Calculated properties

Crystal; Space group; Functional; Result
MgZrPd2Ag2In2; P-4m2, tetragonal; DFT-r2SCAN; "reflection dip wavelength λ_dip 490 nm; R at the reflectance dip 43 %"
MgMo6S8; R-3, rhombohedral; DFT-r2SCAN; C15 8.2 GPa